Computed values

Formula  Symmetry  Case  Method  Result
WMoFe2  R3m  -  r²SCAN  crystallographic density Dx 12.11 g/cc; signed distance to the hull of all other phases (positive above) 130 meV per atom; E_coh 5.61 eV/atom; DOS at EF 0.85 per eV per atom
Ta₂Fe₆C  I4/mmm  -  r²SCAN  magnetic moment 1.56 μB/atom
Lu₄O₅  I2₁2₁2₁  -  r²SCAN+rVV10  theoretical minimum direct band gap 0.48 eV
NaAuNb4Br4F24  P-1  (001) surface  r²SCAN+rVV10  γ_surf 0.12 J m-2
Ti₂RuO₅  Pmmm  -  r²SCAN+U  theoretical VBM–CBM gap 0.00 eV
Zn₃In₂O₄  P3̄m1  no spin  r²SCAN  crystallographic density Dx 6.21 g/cc; E_coh 3.66 eV/atom; DOS at EF 0.112 per eV per atom
InSi  P-3m1  -  r²SCAN  volume 25.1 Å3/atom
Ba2ScCrN4  P-1  -  r²SCAN  theoretical minimum direct band gap 0.61 eV